{"compound": "m-HfO₂", "system": "oxygen–hafnium divacancy (VO–VHf), charge -3, spin 1/2, on the O site with 3 Hf at a mean 2.08 Å, about C1 symmetry, nucleus: O with 4 Hf at 2.15 to 2.23 Å, 2.23 Å from the atom with the most spin", "method": "r2SCAN on HSE06 geometries", "remark": "the sign means little, as η is near 1", "¹⁷O NQCC [MHz]": -0.61}
{"compound": "quartz (SiO₂)", "space_group": "P3₂21", "system": "interstitial Au (Auᵢ), charge +2, spin 1/2, about C2 symmetry, nucleus: O with 2 Si at 1.57 to 1.64 Å, 4.17 Å from the atom with the most spin, mean of 2 alike", "method": "r2SCAN on HSE06 geometries", "¹⁷O NQCC [MHz]": -5.04, "site spin magnetisation (Voronoi-cell integration) [electrons]": 0.010}